Simulation summary

DFT-r2SCAN gives B19 CdMg a net magnetization of 0.00 μB per atom. optB86b-vdW predicts that Sn4P3 (R-3m) has a net magnetization of 0.00 μB per atom. DFT-r2SCAN gives YWB4 (Pbam) a net magnetization of 0.00 μB per atom. r2SCANh gives dolomite-type SrSnB2O6 a net magnetization of 0.00 μB per atom. r2SCAN+U predicts that Mn3Se4O12 (P2_1/c) has a net magnetization of 0.00 μB per atom. DFT-r2SCAN gives K3Ca(BO3)2 (C2/m) a net magnetization of 0.08 μB per atom. DFT-r2SCAN gives CaCu3Ga2 (P6/mmm) a net magnetization of 0.00 μB per atom. DFT-r2SCAN gives Y3BC3 (P4/mmm) a net magnetization of 0.00 μB per atom. DFT-PBEsol predicts that Os2CeSi2 (I4/mmm) has a net magnetization of 0.00 μB per atom. r2SCAN+rVV10 predicts that Nb5Sb4 (I4/m) has a net magnetization of 0.00 μB per atom. DFT-r2SCAN gives ThCu4Al8 (I4/mmm) a net magnetization of 0.00 μB per atom. r2SCAN+rVV10 predicts that IrGeAs (P21/c) has a net magnetization of 0.00 μB per atom. DFT-r2SCAN gives Rh3NdB2 (P6/mmm) (remark: 4f moments left out) a net magnetization of 0.00 μB per atom. r2SCAN+U predicts that GaSbO4 (Cmmm) has a net magnetization of 0.00 μB per atom. DFT-r2SCAN predicts that NaCl-type CoH has a net magnetization of 0.00 μB per atom. DFT-r2SCAN gives PrPt2 (Fd-3m) (remark: 4f moments left out) a net magnetization of 0.00 μB per atom.